Computed values

Σ3(112) Cu GB with C inserted in cavity 1 by PET-MAD (a learned potential) -> GB segregation energy E_seg per defect -0.206 eV, grain boundary excess energy 0.445 J/m², grain boundary excess volume 0.411 Å
Al migration along Ge–O–Si⁴⁺ (Ge on a Si³⁺ site) at the Si(111)/SiO₂ interface (model A, across bridge 40, Si–O–Si angle 159°) by DFT-HSE06 -> site energy difference (final site minus initial site) 0.972 eV, Em 1.55 eV
O-covered Ni(111) under a strain of +8% by r²SCAN (our DFT code) -> O chemisorption energy at 1/4 ML -2.80 eV, incremental adsorption energy of O from 1/4 to 1/2 ML coverage -2.38 eV, differential Ead of O (θ from 1/2 to 1 ML) -0.969 eV, perpendicular stretch frequency ν⊥ of O adatoms at 1/4 ML 375 cm⁻¹
oxygen on Co(0001), after 30 L of O2 at 400 K by kinetic Monte Carlo on PET-MAD (a learned potential) -> oxygen surface coverage 0.69 ML
(101̄1) grain boundary in Ru with interstitial O at site 1 and substitutional O at the loose site by LDA (CP2K, on a learned potential's structure) -> specific resistance γR 0.9414 fΩ m²
chemisorbed oxygen on W(110) dosed at 350 K with 50 L of O₂ by kinetic Monte Carlo on r²SCAN (our DFT code) -> oxygen surface coverage 0.57 ML
oxygen on a monolayer of Os on Rh on Os(0001) by BEEF-vdW (VASP) -> O chemisorption energy at 1/4 ML -2.67 eV, incremental adsorption energy of O from 1/4 to 1/2 ML coverage -2.17 eV, work-function change Δφ at 1/4 monolayer -0.0043 eV, perpendicular stretch frequency ν⊥ of O adatoms at 1/4 ML 491 cm⁻¹
Si hopping along O-Si⁴⁺-O at a Si(001)/SiO2 interface, model A (around 31: Si-O-Si 161° and 148°) by HSE06 (CP2K, on relaxed structures) -> formation energy E_f relative to the atom in bulk crystalline Si 4.59 eV, site energy difference (final site minus initial site) -0.951 eV
(314̄0) grain boundary in Ru with C at interstitial site 2 and vacancies at both the expanded site and the compressed site by r²SCAN (our DFT code, on a learned potential's structure) -> specific resistance γR 0.952 fΩ m²
chemisorbed O on 1 ML Ru/Rh(111) by PET-MAD (a learned potential) -> O chemisorption energy at 1/4 ML -3.88 eV, incremental adsorption energy of O from 1/4 to 1/2 ML coverage -3.46 eV, differential Ead of O (θ from 1/2 to 1 ML) -2.52 eV, perpendicular stretch frequency ν⊥ of O adatoms at 1/4 ML 528 cm⁻¹
palladium (111) surface with adsorbed O atoms by BEEF-vdW (VASP, free layers: 2, k points: 12, layers: 6) -> O chemisorption energy at 1/4 ML -1.11 eV, work-function change Δφ at 1/4 monolayer 0.62 eV
Al(NH₂) + H₃Si–SH insertion reaction by CCSD(T) at the basis limit -> precursor complex binding energy 10.00 kJ/mol, E(TS) − E(separated reactants) for insertion 60.36 kJ/mol, net energy change from reactants to products -154.47 kJ/mol